Simulation summary

When the (110) surface of YAg8 (I4/mmm) (6.2 Å film) is calculated with rev-vdW-DF2, the work function is 4.5 eV.

When the (100) surface of NiAg2Al4 (I4mm) (7.1 Å film) is calculated with HSEsol (remark: doubtful: the cells may differ in a second way, such as a distortion that only some of them made, so their differences needn't come from the stated change), the work function is 4.3 eV.

We ran PBEsol on the (001) surface plane of VNbO4 (I41/a, tetragonal) (film 5.1 angstroms in thickness) and found that its work function is 4.5 eV.

When the (10-10) surface of YScPt (P-62m) (18.3 Å film) is calculated with HSE06, the work function is 2.8 eV.

We ran LDA on a thin (001)-oriented layer of CaPd2Sn (~11 Å thick, indexed on the ordered crystal's axes, outermost Ca replaced by Cd) and found that its work function is 4.7 eV.

When a 2D sheet of GeP (P-3m1, trigonal) (3 monolayers) is calculated with rev-vdW-DF2, the work function is 4.8 eV.

When the (100) surface plane of BaRhPtIn2 (P4/nmm, tetragonal) (film 9.3 angstroms in thickness) is calculated with r2SCAN, the work function is 3.5 eV.

We ran HISS on the (10-10) surface of MnPdS2 (R-3m) (3.6 Å film) (remark: doubtful: this k-mesh is coarse for a metal) and found that its work function is 5.2 eV.